{"formula": "Ti12AgIn3", "sg": "P4/mmm", "case": "neutral In vacancy (site 1 of 2), 32-atom cell, from the pure elements", "xc": "PET-OMAD-S (machine-learned potential)", "ΔE_f [eV]": 3.1}
{"formula": "monoclinic Pb₂CaSrTe₄", "sg": "#10", "case": "neutral Cu at an interstitial site (Cuᵢ), 32 atoms per supercell, pure elements as reference", "xc": "r²SCAN", "ΔE_f [eV]": 2.0}
{"formula": "tetragonal PdPt₃Sr₂Si₄", "sg": "#115", "case": "neutral Sr-on-Pt antisite defect (Sr_Pt) (4-fold site), 30 atoms per supercell, pure elements as reference", "xc": "optB88-vdW", "remark": "doubtful: it includes the strain energy of another functional's geometry", "ΔE_f [eV]": 3.4}
{"formula": "Sc6PtBi2", "sg": "P31m", "case": "neutral Sc interstitial, 27-atom cell, from the pure elements", "xc": "LDA", "remark": "doubtful: it includes the strain energy of another functional's geometry", "ΔE_f [eV]": 1.5}